laitakarite (Bi₄Se₃), XPS Se 3d signal, reference: 2H-NbSe2, in space group 194 / r2SCAN / XPS binding energy referenced to E_F 53.99 eV / core-level shift (CLS) 0.89 eV / initial-state shift 0.93 eV / screening correction to the initial-state core-level shift -0.04 eV
CaC2-type YC₂, XPS C 1s signal / HSE06 / XPS binding energy referenced to E_F 282.74 eV
YCu2Ge2 in I4/mmm, Ge 3d core level, reference: germanium, in space group 227 / r2SCAN / XPS binding energy referenced to E_F 28.79 eV / core-level shift (CLS) -0.57 eV / initial-state shift -0.27 eV / screening correction to the initial-state core-level shift -0.30 eV
monoclinic Li₂Ta₃N₅ in C2/m, XPS Li 1s signal, reference: lithium, in space group 229 / r2SCAN / XPS binding energy referenced to E_F 54.87 eV / core-level shift (CLS) 0.17 eV / initial-state shift -1.18 eV / screening correction to the initial-state core-level shift 1.34 eV
rhombohedral Zr₃O in R3̄c, XPS Zr 3d signal, reference: zirconium, in space group 194 / r2SCAN / XPS binding energy referenced to E_F 179.06 eV / core-level shift (CLS) 0.26 eV / initial-state shift 0.16 eV / screening correction to the initial-state core-level shift 0.09 eV
triclinic Zr₇S₁₂ in P1̄, XPS Zr 3d signal, reference: zirconium, in space group 194 / r2SCAN / XPS binding energy referenced to E_F 180.19 eV / core-level shift (CLS) 1.39 eV / initial-state shift 1.40 eV / screening correction to the initial-state core-level shift -0.01 eV
orthorhombic HfMoGe in Pnma, XPS Mo 3d signal, reference: molybdenum, in space group 229 / r2SCAN / XPS binding energy referenced to E_F 227.73 eV / core-level shift (CLS) -0.17 eV / initial-state shift -0.04 eV / screening correction to the initial-state core-level shift -0.13 eV
orthorhombic Y₇Au₂Te₂ in Imm2, XPS Te 3d signal, reference: NiTe2, in space group 164 / r2SCAN / XPS binding energy referenced to E_F 573.44 eV / core-level shift (CLS) 0.82 eV / initial-state shift 0.13 eV / screening correction to the initial-state core-level shift 0.69 eV
tetragonal Dy₃Ga₂ in I4/mcm, XPS Ga 2p signal, reference: gallium, in space group 64 / r2SCAN / XPS binding energy referenced to E_F 1115.39 eV / core-level shift (CLS) -1.01 eV / initial-state shift -0.91 eV / screening correction to the initial-state core-level shift -0.10 eV
cubic Cu₇Al in Fm3̄m, XPS Cu 2p signal, reference: copper, in space group 225 / r2SCAN / XPS binding energy referenced to E_F 933.06 eV / core-level shift (CLS) 0.36 eV / initial-state shift 0.31 eV / screening correction to the initial-state core-level shift 0.05 eV
cubic TaW in Fd3̄m, XPS Ta 4f signal, reference: tantalum, in space group 229 / r2SCAN / XPS binding energy referenced to E_F 21.65 eV / core-level shift (CLS) 0.05 eV / initial-state shift -0.10 eV / screening correction to the initial-state core-level shift 0.14 eV
trigonal Y₂Rh₁₂Si₇ in P3̄, XPS Y 3d signal, reference: yttrium, in space group 194 / r2SCAN / XPS binding energy referenced to E_F 156.08 eV / core-level shift (CLS) 0.28 eV / initial-state shift -0.25 eV / screening correction to the initial-state core-level shift 0.53 eV
D022 TaPd3 in I4/mmm, Pd 3d core level, reference: palladium, in space group 225 / r2SCAN / XPS binding energy referenced to E_F 336.62 eV / core-level shift (CLS) 1.54 eV / initial-state shift 0.97 eV / screening correction to the initial-state core-level shift 0.56 eV
NiTa3S6 in P6322, S 2p core level, reference: 2H-TaS2, in space group 194 / r2SCAN / XPS binding energy referenced to E_F 161.60 eV / core-level shift (CLS) 0.79 eV / initial-state shift 0.65 eV / screening correction to the initial-state core-level shift 0.14 eV
Mn5SiB2 in I4/mcm, Mn 2p core level, reference: ferromagnetic MnP, in space group 62 / r2SCAN / XPS binding energy referenced to E_F 638.41 eV / core-level shift (CLS) -0.29 eV / initial-state shift -0.36 eV / screening correction to the initial-state core-level shift 0.07 eV
C40 VSi2 in P6422, V 2p core level, reference: vanadium, in space group 229 / r2SCAN / XPS binding energy referenced to E_F 512.37 eV / core-level shift (CLS) 0.27 eV / initial-state shift 0.31 eV / screening correction to the initial-state core-level shift -0.04 eV